Ba2IrCu in R3m
functional: rSCAN
remark: doubtful: it includes the strain energy of another functional's geometry
formation energy from the elements: -0.1 eV/atom

AgRhCuSi in F-43m
functional: r2SCAN+SOC
formation energy from the elements: -0.1 eV/atom